Task: estimate the PBE+D3(BJ) result for In8Te2Se3S3 (space group Pm) (+1% biaxial strain in the (001) plane).
Answer: longest S–X distance (X = first-shell neighbor) 2.582 angstrom and εzz (z normal to the (001) plane) -0.805 %

Task: estimate the GGA-PBEsol result for LiSScTe (space group Pmm2) (-3% (001) biaxial strain).
Answer: longest S–X distance (X = first-shell neighbor) 2.423 angstrom and εzz (z normal to the (001) plane) 2.866 %

Task: estimate the GGA-PBEsol result for S5TaV (space group Pm) (pressure: 9 GPa).
Answer: longest S–X distance (X = first-shell neighbor) 2.395 angstrom and relative volume change -18.49 %

Task: estimate the rev-vdW-DF2 result for Mo2STe7W2 (space group Pm) (uniaxial strain ∥ [100]: +1%).
Answer: longest S–X distance (X = first-shell neighbor) 2.457 angstrom and mean ε_trans -0.204 %

Task: estimate the LDA result for FeNiS4 (space group P2/m) (uniaxial strain ∥ [100]: +1%).
Answer: longest S–X distance (X = first-shell neighbor) 2.301 angstrom and mean ε_trans -0.267 %

Q: What does PBE+D3(BJ) give for PtS2Se2Sn (space group Pm) (pressure: 4 GPa)?
A: The longest S–X distance (X = first-shell neighbor) is 2.593 angstrom and the relative volume change is -7.908 %.

Task: estimate the GGA-PBEsol result for MnS (space group Cmc21) (uniaxial strain ∥ [100]: +1.5%).
Answer: longest S–X distance (X = first-shell neighbor) 2.337 angstrom and mean ε_trans -0.529 %

Q: What does GGA-PBEsol give for Cd3Mg5S8 (space group P222)?
A: The longest S–X distance (X = first-shell neighbor) is 2.524 angstrom.

Task: estimate the r2SCAN+D3(BJ) result for HfS8Sn3 (space group C2/m) (+1.5% (100) biaxial strain).
Answer: longest S–X distance (X = first-shell neighbor) 2.602 angstrom and εzz (z normal to the (100) plane) -1.096 %

Q: What does LDA give for Ti2SeS (space group Pmm2) (+2.4% biaxial strain in the (010) plane)?
A: The longest S–X distance (X = first-shell neighbor) is 2.485 angstrom and the εzz (z normal to the (010) plane) is -1.627 %.

Q: What does GGA-PBEsol give for O5STi (space group Pnma) (-1.6% (001) biaxial strain)?
A: The longest S–X distance (X = first-shell neighbor) is 1.480 angstrom and the εzz (z normal to the (001) plane) is 1.544 %.

Q: What does PBE+D3(BJ) give for HfS8Sn2Zr (space group Pm) (+2% (001) biaxial strain)?
A: The longest S–X distance (X = first-shell neighbor) is 2.634 angstrom and the εzz (z normal to the (001) plane) is -1.317 %.

Task: estimate the PBE+D3(BJ) result for NbSnS4 (space group P2/m) (-2.25% uniaxial strain along [010]).
Answer: longest S–X distance (X = first-shell neighbor) 2.639 angstrom and mean ε_trans 0.514 %

Q: What does PBE+D3(BJ) give for Ta2WS6 (space group Cm) (+1% biaxial strain in the (001) plane)?
A: The longest S–X distance (X = first-shell neighbor) is 2.468 angstrom and the εzz (z normal to the (001) plane) is -0.264 %.

Q: What does r²SCAN give for Ga2STe (space group Fmmm)?
A: The longest S–X distance (X = first-shell neighbor) is 2.299 angstrom.

Task: estimate the GGA-PBEsol result for KMoS2 (space group P-1) (uniaxial strain ∥ [100]: +2%).
Answer: longest S–X distance (X = first-shell neighbor) 2.591 angstrom and mean ε_trans -0.472 %

Q: What does r2SCAN+D3(BJ) give for VMo3Te2S6 (space group Pm) (+0.8% uniaxial strain along [100])?
A: The longest S–X distance (X = first-shell neighbor) is 2.569 angstrom and the mean ε_trans is -0.238 %.

Task: estimate the rev-vdW-DF2 result for Ge4SSe2Te (space group Pm) (-1.5% uniaxial strain along [010]).
Answer: longest S–X distance (X = first-shell neighbor) 2.509 angstrom and mean ε_trans 0.666 %

Q: What does PBE+D3(BJ) give for NbS2Se2W (space group Pm) (uniaxial strain ∥ [010]: +0.75%)?
A: The longest S–X distance (X = first-shell neighbor) is 2.442 angstrom and the mean ε_trans is -0.147 %.

Task: estimate the GGA-PBEsol result for CrCS (space group Pmn21) (-0.8% biaxial strain in the (001) plane).
Answer: longest S–X distance (X = first-shell neighbor) 1.715 angstrom and εzz (z normal to the (001) plane) 0.460 %

Task: estimate the PBE+D3(BJ) result for ZrPtS4 (space group P2/m) (-1% biaxial strain in the (100) plane).
Answer: longest S–X distance (X = first-shell neighbor) 2.546 angstrom and εzz (z normal to the (100) plane) 0.836 %

Q: What does PBE+D3(BJ) give for NbW3S3Se5 (space group Cm) (-1.5% uniaxial strain along [001])?
A: The longest S–X distance (X = first-shell neighbor) is 2.439 angstrom and the mean ε_trans is 0.289 %.

Q: What does GGA-PBE give for Pb2SSe (space group Pmm2)?
A: The longest S–X distance (X = first-shell neighbor) is 3.222 angstrom.

Q: What does LDA give for Ce2S5Sn (space group Pbam) (+1% (100) biaxial strain)?
A: The longest S–X distance (X = first-shell neighbor) is 2.777 angstrom and the εzz (z normal to the (100) plane) is -0.786 %.